YCdAsSe (space group C2/m)
functional: r2SCAN+rVV10
net magnetization: 0.00 μB/atom

KHf4Ta5C8Sb2 (space group R-3m)
functional: DFT (r2SCAN)
net magnetization: 0.00 μB/atom

Li2SrSiO4 (space group I-42m)
functional: hybrid DFT (HSE06)
net magnetization: 0.00 μB/atom

LiMg$_{2}$AlTeSe$_{2}$S (space group R$\bar{3}$m)
functional: DFT (r2SCAN)
net magnetization: 0.00 μB/atom

MoPd$_{2}$ (space group P6$_{3}$/mmc)
functional: DFT (r2SCAN)
net magnetization: 0.00 μB/atom

Ni2SiO4 (space group Pnma)
functional: r2SCAN+U
net magnetization: 0.00 μB/atom

ScGaS$_{3}$ (space group Pnma)
functional: r2SCAN+rVV10
net magnetization: 0.00 μB/atom

Hf$_{4}$Fe$_{4}$Ge$_{7}$ (space group I4/mmm)
functional: DFT (r2SCAN)
net magnetization: 0.00 μB/atom

Os$_{2}$HfSi (space group Fm$\bar{3}$m)
functional: DFT (r2SCAN)
net magnetization: 0.00 μB/atom

Pd5Au3InSn (space group C2/m)
functional: DFT (r2SCAN)
net magnetization: 0.00 μB/atom

lithium magnesium phosphate (LiMgPO$_{4}$) (space group R3)
functional: hybrid DFT (HSE06)
net magnetization: 0.00 μB/atom

CsBa$_{3}$(CN$_{2}$)(N$_{3}$)F$_{4}$ (space group Cmme)
functional: r2SCAN+rVV10
net magnetization: 0.00 μB/atom

TaGa (space group Cmcm)
functional: DFT (r2SCAN)
net magnetization: 0.00 μB/atom

Ca5Ga6V4O24 (space group I4122)
functional: hybrid DFT (HSE06)
net magnetization: 0.00 μB/atom

Ca3InAs3 (space group Pnma)
functional: r2SCAN+rVV10
net magnetization: 0.00 μB/atom

OsRh$_{15}$Ge$_{8}$ (space group Pm)
functional: DFT (LDA)
net magnetization: 0.00 μB/atom

Ag$_{2}$MgSiSe$_{4}$ (space group I$\bar{4}$2m)
functional: r2SCAN+rVV10
net magnetization: 0.00 μB/atom

Cu$_{5}$CdSi$_{8}$O$_{20}$(OH)$_{4}$ (space group P1)
functional: r2SCAN+U+rVV10
remark: the magnetic order is undecided
net magnetization: 0.02 μB/atom

KLiGeAs$_{2}$ (space group I$\bar{4}$m2)
functional: DFT (r2SCAN)
net magnetization: 0.00 μB/atom

AuZnAl (space group F$\bar{4}$3m)
functional: DFT (r2SCAN)
net magnetization: 0.00 μB/atom

LaCu$_{2}$Si (space group P6$_{3}$/mmc)
functional: DFT (r2SCAN)
net magnetization: 0.14 μB/atom

Cr$_{5}$Ge$_{3}$ (space group Cc)
functional: DFT (r2SCAN)
net magnetization: 0.00 μB/atom

Fe$_{4}$Ni$_{5}$P$_{4}$ (space group I4/m)
functional: DFT (r2SCAN)
net magnetization: 0.00 μB/atom

Y$_{4}$O (space group P$\bar{3}$m1)
functional: DFT (r2SCAN)
remark: the magnetic order is undecided
net magnetization: 0.11 μB/atom

Mo2Tc2C3 (space group P63/mmc)
functional: DFT (r2SCAN)
net magnetization: 0.00 μB/atom

Cr$_{3}$O$_{5}$ (space group Cmcm)
functional: DFT (r2SCAN)
net magnetization: 1.00 μB/atom

CuBe$_{2}$P$_{2}$N$_{5}$ (space group C222$_{1}$)
functional: DFT (r2SCAN)
net magnetization: 0.00 μB/atom

IrPt$_{3}$Ge$_{4}$ (space group P2$_{1}$/m)
functional: DFT (r2SCAN)
net magnetization: 0.00 μB/atom

MnFeCoSb (space group P2$_{1}$/m)
functional: DFT (r2SCAN)
net magnetization: 2.08 μB/atom

Pt3SbP5 (space group P3)
functional: hybrid DFT (HSE06)
net magnetization: 0.00 μB/atom

Ta$_{2}$Te (space group P4/nmm)
functional: DFT (r2SCAN)
net magnetization: 0.00 μB/atom

Y$_{8}$Co$_{4}$PdSi$_{4}$I$_{7}$ (space group R3m)
functional: r2SCANh
remark: the magnetic order is undecided
net magnetization: 0.04 μB/atom